{"formula": "Si", "case": "Ga_Si", "xc": "HSE06", "remark": "may be too deep; not checked against measurements", "trap level E_t − E_v (0/−) [eV]": 0.20, "trap depth E_c − E_t (0/−) [eV]": 0.94, "experiment": "Si (Fd-3m): defect level above the valence band 0.073 eV (for Ga, acceptor, optical ionization), defect level above the valence band 0.0723 eV (for Ga, acceptor)"}
{"formula": "4H-SiC", "case": "Sr_C, on the 2a site with 4 Si neighbours at a mean 1.89 Å", "xc": "r²SCAN with HSE06 band edges", "remark": "an unsure finite-size correction; the host's gap may be too narrow", "trap level E_t − E_v (4+/3+) [eV]": 0.60, "trap depth E_c − E_t (4+/3+) [eV]": 2.54}
{"formula": "3R-MoS2", "sg": "R3m", "case": "Al on Mo's site", "xc": "HSE06", "remark": "a charge may not be stable; not checked against measurements", "trap level E_t − E_v (2−/3−) [eV]": 1.18, "trap depth E_c − E_t (2−/3−) [eV]": 0.15}
{"formula": "zincblende BN", "case": "V_B-O_N complex, in its lowest form at each charge", "xc": "DD-r²SCAN", "remark": "not checked against measurements", "trap level E_t − E_v (−/2−) [eV]": 3.26, "pressure coefficient of the (-1/-2) charge transition level with respect to the valence band edge [meV/GPa]": 6, "pressure dependence of the (-1/-2) level depth below E_C, d(E_C − E_T)/dP [meV/GPa]": -2}
{"formula": "alpha-Si3N4", "case": "O_i", "xc": "G₀W₀@r²SCAN + r²SCAN relaxation energies", "remark": "a lower state may be missing; the host's gap may be too narrow; not converged with the cell's size; not checked against measurements", "trap level E_t − E_v (+/0) [eV]": 1.19, "trap level E_t − E_v (0/2−) [eV]": 2.97}
{"formula": "monoclinic ZrO2", "sg": "P21/c", "case": "P_O, on the 4e site with 3 Zr + 1 O neighbours at a mean 2.21 Å", "xc": "G₀W₀@r²SCAN + r²SCAN relaxation energies", "remark": "the host's gap may be too narrow; not converged with the cell's size; not checked against measurements", "trap level E_t − E_v (3+/+) [eV]": 2.98, "trap level E_t − E_v (+/−) [eV]": 3.48}
{"formula": "AlN", "case": "Au_Al", "xc": "r²SCAN with HSE06 band edges", "remark": "spin-orbit coupling matters here, and is left out; less sure for a partly filled d or f shell; the host's gap may be too narrow", "trap level E_t − E_v (−/2−) [eV]": 2.97, "trap depth E_c − E_t (−/2−) [eV]": 2.63}
{"formula": "GaN", "case": "Ir_i, net spin 1 μB at charge 0 and 0 μB at charge -1", "xc": "HSE06", "trap level E_t − E_v (0/−) [eV]": 2.59, "trap depth E_c − E_t (0/−) [eV]": 0.62}
{"formula": "HfZrO4", "sg": "Pc", "case": "vacancy of Zr, an ordered alloy, in its lowest form at each charge", "xc": "r2SCAN", "remark": "not checked against measurements", "trap level E_t − E_v (2−/4−) [eV]": 1.09, "pressure coefficient of the (-2/-4) charge transition level with respect to the valence band edge [meV/GPa]": 14, "pressure dependence of the (-2/-4) level depth below E_C, d(E_C − E_T)/dP [meV/GPa]": -1}
{"formula": "Se_ads on free-standing monolayer penta-PdSe2", "xc": "r²SCAN+rVV10", "remark": "such values missed their lab check", "trap level E_t − E_v (0/−) [eV]": 1.80, "trap depth E_c − E_t (0/−) [eV]": -0.19, "charge-state transition energy E(0/-1) on the absolute vacuum scale [eV]": -3.81}
{"formula": "Te interstitial within a freestanding 2H-MoTe2 monolayer", "xc": "r²SCAN+rVV10 with spin–orbit coupling", "remark": "the same atoms are lower as another defect; such values missed their lab check", "trap level E_t − E_v (+/0) [eV]": 0.21, "trap depth E_c − E_t (+/0) [eV]": 0.83, "charge-state transition energy E(+1/0) on the absolute vacuum scale [eV]": -4.74, "trap level E_t − E_v (0/−) [eV]": 1.01, "trap depth E_c − E_t (0/−) [eV]": 0.02, "charge-state transition energy E(0/-1) on the absolute vacuum scale [eV]": -3.93}
{"formula": "alpha-quartz SiO2", "case": "C_O, in its lowest form at each charge", "xc": "DD-r²SCAN", "remark": "not checked against measurements", "trap level E_t − E_v (−/2−) [eV]": 7.70, "pressure coefficient of the (-1/-2) charge transition level with respect to the valence band edge [meV/GPa]": -38, "pressure dependence of the (-1/-2) level depth below E_C, d(E_C − E_T)/dP [meV/GPa]": 167}